With PBE, we obtain for Ge substituting for Al (next to 6 Al and 6 Ta) in Ti3Ta3Al2C4 [P3m1] (1 in 8) a lattice constant a of 3.099 Å, a lattice constant c of 18.71 Å, a mean distance from the doped site to its 12 nearest neighbours of 2.968 Å and a change in volume per atom of -0.253 %.